DFT results

compound	space group	system	theory	remark	surface energy γ [J/m2]
ordered Sn0.5Ge0.5O2(0 0 1) surface	I4_1/a	film 8.2 angstroms in thickness	DFT-PBE	-	0.56
α-gallium sesquioxide(0001) surface	R-3c	film 6.8 angstroms in thickness	revTPSS	doubtful: it includes the strain energy of another functional's geometry	0.96